Simulation summary

Task: estimate the r2SCAN+rVV10 result for the (010) surface of NiSnSb (Pmn21) (10.9 Å film).
Answer: surface energy σ 1.50 J/m²

Q: What does HSEsol give for AgSrBa₂(1 0 0) (No. 62) (t_film = 8.5 Å) (remark: doubtful: it includes the strain energy of another functional's geometry)?
A: The surface energy σ is 0.43 J/m².

Q: What does MACE-MPA-0 (machine-learned potential) give for Al₂Rh₃Fe(1 0 1) (No. 123) (t_film = 8.4 Å)?
A: The surface energy σ is 2.37 J/m².

Q: What does PBEsol give for AlCo₂Si(1 1 0) (No. 225) (t_film = 7.9 Å)?
A: The surface energy σ is 1.78 J/m².

Q: What does PET-OMAD-S (machine-learned potential) give for Zn₆S₅Se(10-10) (No. 157) (t_film = 11.4 Å)?
A: The surface energy σ is 0.45 J/m².

Q: What does r2SCAN give for AgLaMgSi₂(1 0 0) (No. 119) (t_film = 6.4 Å)?
A: The surface energy σ is 1.28 J/m².

Q: What does r2SCAN give for NiRhMg₄(1 0 0) (No. 97) (t_film = 6.2 Å)?
A: The surface energy σ is 1.48 J/m².

Task: estimate the r2SCAN+SOC result for GaInAg₂Ca₄(11-20) (No. 166) (t_film = 7.8 Å) (remark: doubtful: it includes the strain energy of another functional's geometry).
Answer: surface energy σ 0.73 J/m²

Q: What does HSE06 give for AlCu₂Co₂(1 0 1) (No. 139) (t_film = 8.2 Å) (remark: doubtful: it includes the strain energy of another functional's geometry)?
A: The surface energy σ is 1.30 J/m².

Task: estimate the HSE06 result for Sr₂Sb₂Te(1 0 1) (No. 139) (t_film = 8.3 Å) (remark: doubtful: it includes the strain energy of another functional's geometry).
Answer: surface energy σ 0.34 J/m²

Task: estimate the PBEsol result for the (001) surface of AgAl (Pmmn) (4.7 Å film).
Answer: surface energy σ 1.41 J/m²

Q: What does optB88-vdW give for SrHN(0 0 1) (No. 63) (t_film = 16.3 Å) (remark: doubtful: it includes the strain energy of another functional's geometry)?
A: The surface energy σ is 0.47 J/m².

Task: estimate the HSE06 result for Nb₅Ta₆(0 0 1) (No. 12) (t_film = 18.5 Å) (remark: doubtful: it includes the strain energy of another functional's geometry).
Answer: surface energy σ 2.84 J/m²

Task: estimate the r2SCAN+D3(BJ)-ATM result for the (101) surface of MgSc4Ag5 (P4/mmm) (9.8 Å film).
Answer: surface energy σ 1.60 J/m²

Q: What does HISS give for AuMgBa₂(11-20) (No. 160) (t_film = 4.7 Å) (remark: doubtful: it includes the strain energy of another functional's geometry)?
A: The surface energy σ is 0.36 J/m².

Q: What does vdW-DF2 give for the (11-20) surface of MnNi3Ga2 (P-3m1) (8.1 Å film) (remark: doubtful: it includes the strain energy of another functional's geometry)?
A: The surface energy σ is 0.84 J/m².